DFT results

RbCrS2 (space group R3m), biaxial ε∥ = -2%, (10-10) plane; DFT-LDA; magnetization M 0.75 μ_B/atom
ZrSn3O8 (space group Pmmm); evGW@r2SCAN; calculated minimum direct energy gap 3.954 eV
Zn2Pb2BiAsSb2 (space group P1); PET-MAD-S 1.6 (machine-learned potential); E_form -0.02 eV atom⁻¹
La4N2Te3 (space group C2/c); hybrid DFT (HSE06); lowest zone-center optical phonon frequency (negative if imaginary) 54.64 cm⁻¹
SrMoAsO6 (space group P312); LAK; DOS within ~0.2 eV of EF 0.295 states/eV per atom
Pt3InC (space group Pm-3m); hybrid DFT (HSE06); atomic volume 14.9 Å³/atom
NaBaSF (space group P4/nmm), uniaxial strain ∥ [001]: +2.4%; DFT (r2SCAN); ⟨ε⊥⟩ -0.682 %
AlB4P4Sb (space group Imm2); hybrid DFT (HSE06) (remark: doubtful); calculated minimum direct energy gap 0.430 eV